Calculated properties

We ran r²SCAN on a Na-on-Ga substitution (NaGa) in alpha-GaN (charge -1, Cs but nearly C3v symmetry, local vibrational mode: the 8th highest of 8, mostly of atoms other than the defect's Na, in a phonon gap) and found that its fractional contribution to the kinetic energy of the mode from one nitrogen atom located 2.22 Å from the defect sodium is 0.72, its fraction of the mode's kinetic energy localized on the defect's Na atom is 0.09, its mode kinetic energy fraction on N at 2.19 Å from the defect Na atom (higher value of 2 such neighbors) is 0.03 and its fractional contribution to the mode's kinetic energy from the smaller contributor of 2 nitrogen atoms 2.19 Å from the defect's sodium is 0.02. We ran transition-state theory on r2SCAN+rVV10 on one N2 molecule in amorphous TiO2 (at one cell's bottleneck, in a ring of 7 Ti and 7 O atoms, centred 1.51 Å from the nearest atom of the undisturbed glass, closest contact N to Ti 2.21 Å) (remark: not checked against measurements; a learned potential made the glass; bonds of the glass change; a lower path may be missing; uncertain by an order of magnitude or more; a real film may be far more permeable) and found that its common logarithm of that cell's permeation coefficient in mol/(m s Pa) for a dilute gas at 25 °C is -79.0, its common logarithm of that cell's permeation coefficient in mol/(m s Pa) for a dilute gas at 200 °C is -55.6 and its common logarithm of that cell's permeation coefficient in mol/(m s Pa) for a dilute gas at 400 °C is -43.7. When the loss of one H atom from adsorbed AlH(CH3)2F to the Al/Ru-terminated RuAl(110) surface, leaving Al(CH3)2F* and H* is calculated with harmonic transition-state theory on r2SCAN+rVV10//rev-vdW-DF2 (remark: the same calculation in rev-vdW-DF2 missed its lab check on barriers; the saddle has no imaginary mode on a rigid slab; the saddle is mainly another motion than the bond's breaking; the slab's lower magnetic state isn't used), the decadic logarithm of the forward rate coefficient in s⁻¹ at 200 °C is 12.3, the decadic logarithm of the forward rate coefficient in s⁻¹ at 300 °C is 12.3, the decadic logarithm of the forward rate coefficient in s⁻¹ at 400 °C is 12.3 and the log10 kb (s⁻¹ per site, unit coverages) at 300 °C is 6.3. When the complex formed by a Ga-on-Al substitution and a C-on-O substitution (GaAl–CO) in corundum (Al2O3) (charge 0, spin 1, about C1 symmetry, nucleus: O with 4 Al at 1.85 to 2.05 Å, 2.59 Å from the atom with the most spin) is calculated with r2SCAN on HSE06 geometries (remark: in a test radical the isotropic part was over 25% off the all-electron value), the ¹⁷O isotropic hyperfine coupling constant is -13.8 MHz and the ¹⁷O anisotropic HFCC A_aniso (A∥ = A_iso + 2A_aniso) is -4.73 MHz. We ran LAK on r2SCAN geometries on an O atom (bonded to 1 In, 1 Ga and 2 Zn; 2.57 Å from the defect) at an O vacancy with one H 3.6 Å away (charge -1; as H on metal; the missing O was bonded to 2 In and 1 Zn; the metals nearest to the vacant site are In at 1.6 Å, In at 2.1 Å, In at 2.2 Å, Zn at 2.6 Å and Zn at 3.1 Å) in In-Ga-Zn oxide (amorphous, 3:1:1 metal atomic ratio) (remark: such values missed their lab check; a learned potential made the glass; it may ionize in a larger cell; metals trap two of the electrons, and in HSE06 such forms are almost never as stable as charge +1) and found that its electric quadrupole coupling constant C_Q of the O-17 nucleus is -3.20 MHz. We ran rev-vdW-DF2 on an ordered monolayer of the phosphonic acid C4H11O3P (R-PO(OH)2 → RPO3H* + ½ H2, R = butyl) on clean platinum (111) surface (molecular coverage 5 nm⁻², 1 per periodic cell) (remark: this kind of calculation missed its lab check; such changes were mostly too negative; includes a rearrangement of the surface) and found that its WF shift vs. uncoated substrate is -2.35 eV. When a freestanding 2.99 nm (0001) film of Ru (P6_3/mmc, no. 194) (14-atomic-layer slab, ordered F adsorption on the top side at a coverage of 7.9 × 10¹⁴ atoms/cm²) is calculated with PBEsol on rescaled r2SCAN geometries (remark: this method missed its lab check on elements' work functions), the work function Φ averaged over both faces is 5.70 eV. When a Cr-on-Dy substitution (CrDy) in cubic Dy2O3 (Wyckoff 8a site with 6 O neighbours, mean distance 2.28 Å, chemical potentials set to the elemental phases) is calculated with rev-vdW-DF2 with HSE06 band edges (remark: the guest's 4f shell is frozen; not checked against measurements), the formation energy for EF in the middle of the band gap is 4.82 eV and the favoured charge state with the Fermi energy at the middle of the band gap is 0.00 e. We ran PBE0-D3(BJ) on r2SCAN+rVV10 geometries on the reaction Si-C + H2 → Si-H + H-C of one molecule with one Si-C bond in hydrogenated amorphous silicon carbonitride (SiCN:H) with 21% H (modelled as Si46N32C26H28) (at one 1.96 Å bond picked as typical, with the attacked Si bonded to 3 N and 1 C, and the leaving C to 4 Si at angles of 111°, 122° and 127° to the bond) (remark: the same calculation in r2SCAN+rVV10 missed its lab check on reaction energies; the glass is a bond-switching model; this glass's gap and easiest reactions may be those of defects) and found that its reaction energy ΔE referenced to the isolated molecule and the bare glass, negative if favorable is 0.85 eV. When Ni(N,N,N',N'-tetramethylethylenediamine)Cl2* + AlH2* → Ni(N,N,N',N'-tetramethylethylenediamine)Cl* + AlH2Cl* on Al-terminated NiAl(100) (tmeda: tetramethylethylenediamine) is calculated with RPBE//rev-vdW-DF2 (remark: this method puts whole depositions too far uphill), the reaction energy for separately adsorbed reactants and products is -0.32 eV. When acetylacetone (enol) adsorbed on bare amorphous HfO2 (intact molecule, surface coverage 0.84 nm^-2) is calculated with r2SCAN+rVV10 (remark: one small patch, and a learned potential made the glass; at best metastable, as a reacted form is lower in r2SCAN+rVV10), the Bader net charge on the adsorbed molecule or its fragments is -0.10 e and the shift in the local vacuum level above the surface upon adsorption is -0.44 eV. When an Al atom (bonded to 4 O at 1.76 to 2.19 Å and 1 S at 2.16 Å; bonded to the added S; 3.1 Å into the amorphous Al2O3 from the interface) at an O vacancy with added S (charge 0; 5.3 Å into the amorphous Al2O3 from the interface) in a stack of amorphous InGaZnO4 with an amorphous Al2O3 overlayer is calculated with r2SCAN ΔSCF on HSE06 geometries (remark: atoms' shifts narrowly missed their lab check; one small model of the interface; the frozen core made Al's shifts 12% off in test molecules), the Al 2p XPS peak shift toward higher binding energy from the average position inside the amorphous Al2O3 before the defect is introduced is -0.16 eV. When the band of the symmetric Hf-N stretch of N bonded to two C and Hf (one mode per cell) at the reacting site after the step O-H* + Hf(NMe2)4 → O-Hf(NMe2)3* + HNMe2 on MgO(111) bearing 13.1 bridging OH per nm² (0.9 nm² surface cell) is calculated with r2SCAN+rVV10 (remark: not checked against measurements; the product may have lower forms; less sure, as it couples to atoms that were held), the absolute IR intensity A per cell (E-field perpendicular to the surface) is 5.5 km/mol. When a Hf-on-Al substitution (HfAl) in Al3GaP4 (P-43m, no. 215) (alloy with an ordered atomic arrangement) is calculated with r²SCAN, the Q_Bader(Hf), q = +1 is 1.95 e. We ran transition-state theory with Eckart tunneling on PBE0-D3(BJ)//ωB97X-D3(BJ) on the gas-phase protolysis Zr(N(CH3)2)4 + CH3OH → Zr(N(CH3)2)3(CH3O) + HN(CH3)2 (remark: the same calculation in ωB97M-V missed its lab check on rates; overstated, as the saddle lies below the reactants) and found that its log₁₀[k∞(100 °C)/(cm³ molec⁻¹ s⁻¹)] is -10.0, its log₁₀[k∞(200 °C)/(cm³ molec⁻¹ s⁻¹)] is -11.0, its log₁₀[k∞(300 °C)/(cm³ molec⁻¹ s⁻¹)] is -11.6 and its log₁₀[k∞(400 °C)/(cm³ molec⁻¹ s⁻¹)] is -12.0. When H at the coincidence interface of Cu(111) with Al-terminated wurtzite AlN(0001) (one solute atom per 0.72 nm², matched at 13:9 surface cells, rotated by 13.9°, AlN strained by -2.2% and -2.2%) is calculated with GGA-PBEsol (remark: not checked against measurements; an idealized interface, with no sites tried inside the AlN), the segregation energy at the most stable site, relative to an interstitial site in bulk Cu (negative = favorable segregation) is -0.19 eV. We ran CCSD(T)//ωB97X-D3(BJ) on the gas-phase dissociation HfCl4(NCMe) → HfCl3(NCMe) + Cl (NCMe: acetonitrile) (remark: not checked against measurements) and found that its energy required to break the bond at T = 0 K is 4.65 eV. We ran HSE06 on r2SCAN geometries on interstitial O at the Ga core of the 90° Shockley partial in GaAs (F-43m) (Burgers vector 1/6⟨112⟩, line along ⟨110⟩, glide plane (111), core structure: glide set, with the double-period reconstruction, one defect per 16.0 Å of line) (remark: the same calculation in r2SCAN missed its lab check in Si; includes the potential of a charged line, which depends on the cell) and found that its binding energy to the dislocation (positive = attractive) at a Fermi level 0.45 eV above the VBM is 2.01 eV and its binding energy to the dislocation (positive = attractive) at a Fermi level 1.19 eV above the VBM is 1.37 eV. We ran rev-vdW-DF2 on CHCHCCHCH* → CHCHCCHC* + H* on Si-terminated HfSi(210) (b < c < a) (remark: not checked against measurements) and found that its reaction energy for separately adsorbed reactants and products is 0.15 eV. When K diffusing by the vacancy mechanism in MoC (P-6m2, no. 187) (substituting for Mo, as a complex with a vacant Mo site) is calculated with r²SCAN, the Bader charge on K in the most stable configuration is 0.63 e, the m_K, lowest-energy state is 0 μB, the defect-induced volume change upon relaxation, lowest-energy state is 5.8 Å3, the shortest K-C distance in the lowest-energy state is 2.41 Å and the shortest K-Mo distance in the lowest-energy state is 2.96 Å. When SiC (P63mc) (6H polytype, in shear on (0001) along [2-1-10], other stresses relaxed) is calculated with r²SCAN (remark: on a k-mesh that may miss the band edges), the computed band gap at 0% shear strain is 2.40 eV, the computed band gap at 1.4% shear strain is 2.35 eV, the computed band gap at 3.5% shear strain is 2.22 eV, the computed band gap at 7% shear strain is 1.94 eV, the computed band gap at 10.5% shear strain is 1.62 eV and the computed band gap at 14% shear strain is 1.29 eV. When the H-elimination step cyclo[C(CH3)CH2CH2CH2CH2]* → cyclo[C(CH3)CH2CH2CH2CH]* + H* on an Ir(100) slab is calculated with harmonic transition-state theory on r2SCAN+rVV10//rev-vdW-DF2 (remark: the same calculation in rev-vdW-DF2 missed its lab check on barriers), the decadic logarithm of the forward rate coefficient in s⁻¹ at 200 °C is 11.3, the decadic logarithm of the forward rate coefficient in s⁻¹ at 300 °C is 11.6, the decadic logarithm of the forward rate coefficient in s⁻¹ at 400 °C is 11.8 and the log10 kb (s⁻¹ per site, unit coverages) at 300 °C is 3.5. We ran HSE on O interstitial near the amorphous HfO2/amorphous In2O3 interface (located 2.4 Å from interface 1 within a-HfO2, at q = +2 bonded to 1 Hf + 2 O, at q = -2 bonded to 2 Hf + 2 In) (remark: one site in one model; the defect moves or rebonds away from this site; this method missed its lab check) and found that its 0/-2 trap level above the valence band edge of amorphous In2O3 is 1.52 eV, its conduction band minimum of amorphous In2O3 minus the (0/-2) charge transition level is 0.52 eV, its 0/-2 trap level above the valence band edge of amorphous HfO2 is 1.81 eV and its conduction band minimum of amorphous HfO2 minus the (0/-2) charge transition level is 3.74 eV. When a Tc-on-Sn substitution (TcSn) in cassiterite (SnO2) (total magnetic moment 1 μB for q = +2 and 2 μB for q = +1) is calculated with HISS, the configuration coordinate displacement ΔQ for the +2/+1 transition is 1.51 amu^½ Å and the ΔR_max between charge states +2 and +1 is 0.09 Å. When a Zr-on-La substitution (ZrLa) in A-type La2O3 (charge 0, spin 1/2, about Cs symmetry, nucleus: La with 7 O at 2.34 to 2.77 Å, 6.4 Å from the atom with the most spin, mean of 2 alike) is calculated with HSE (remark: this charge is never the stable one), the ∫(ρ↑ − ρ↓) dV over the atom's Voronoi cell is 0.003 electrons, the d-orbital spin population in the atom's PAW sphere is 0.002 electrons and the f component of the site's PAW-sphere spin magnetisation is 0.001 electrons. We ran r2SCAN+rVV10 on Ca on Hf's site in 1T-HfS2 (P-3m1) and found that its d_min(Ca–S), q = -2 is 2.71 Å and its off-centre displacement of the Ca atom at charge -2 is 0.00 Å. We ran HSE on tetragonal (P42/nmc) HfO2 with N on 1.56% of the anion sites and H on 1.56% of the anion sites (stress-free, Hf32O62NH cell) (remark: not checked against measurements) and found that its smallest of the three pseudocubic lattice parameters is 5.059 Å, its middle pseudocubic lattice parameter is 5.059 Å and its maximum pseudocubic lattice parameter is 5.178 Å. We ran rev-vdW-DF2 on HCOOH* → COOH* + H* on Mo(321) already carrying 3.6 × 10¹⁴ N(CH3)2/cm² (supercell area of 1.11 nm²) (remark: not checked against measurements) and found that its reaction energy for separately adsorbed reactants and products is -0.84 eV. We ran HSE06 on r2SCAN+rVV10 geometries on 2D SnSiSe2 (SnS prototype), top Si+Se, bottom Sn+Se (fixed-lattice homogeneous switching) (remark: not checked against measurements; not at this method's own saddle) and found that its transition barrier between opposite polarization states is 633.97 meV per 4-atom cell. When the reaction Al(N(CH3)2)3I* → Al(N(CH3)2)3* + I* on Al/Cu-terminated θ-CuAl2(101) is calculated with harmonic transition-state theory on RPBE//rev-vdW-DF2, the decadic logarithm of the forward rate coefficient in s⁻¹ at 200 °C is 9.3, the decadic logarithm of the forward rate coefficient in s⁻¹ at 300 °C is 10.0, the decadic logarithm of the forward rate coefficient in s⁻¹ at 400 °C is 10.5 and the log10 kb (s⁻¹ per site, unit coverages) at 300 °C is 1.9. We ran LDA on Sc/W co-doped tetragonal Hf0.5Zr0.5O2 (P42/nmc) with 12.5% Sc and 6.25% W on the cation sites (no applied stress, one SQS realization with cell contents Hf13Zr13Sc4W2O64) (remark: not checked against measurements; the tetragonal cell is distorted, and is tetragonal only on average) and found that its smallest of the three pseudocubic lattice parameters is 5.010 Å, its middle pseudocubic lattice parameter is 5.030 Å and its maximum pseudocubic lattice parameter is 5.108 Å. When migration of the Ir interstitial in ZrB2 (P6/mmm, no. 191) is calculated with r²SCAN (remark: not checked against measurements), the migration barrier within the (001) plane is 3.72 eV, the upper bound on the migration barrier for three-dimensional diffusion is 4.20 eV, the energy cost of the true interstitial over the most stable form, where it replaces a host atom on its site is 3.60 eV and the interstitial migration energy Em along a path that never takes a substitutional site is 0.52 eV.